formula	space group	system	method	remark	result
HfO2 (hafnium dioxide)	Pca21	substitutional Sr impurity at the Hf site	r2SCAN with HSE06 band edges + a polaron self-interaction correction	the host's gap may be too narrow; the carriers probably lie mostly on the host's atoms	transition level above valence band (-1/-2) 1.31 eV; transition level below conduction band (-1/-2) 4.77 eV
4H-carborundum	P63mc	O–N complex (O(C)–N(C)), lowest-energy configuration for each charge state	r2SCAN meta-GGA	the pair may not be bound; its two charges lie on unlike sites or axes; not checked against measurements	transition level above valence band (+2/+1) 1.34 eV; pressure coefficient of the transition level's height above the valence band (+2/+1) 11 meV/GPa; pressure coefficient of the transition level's depth below the conduction band (+2/+1) -9 meV/GPa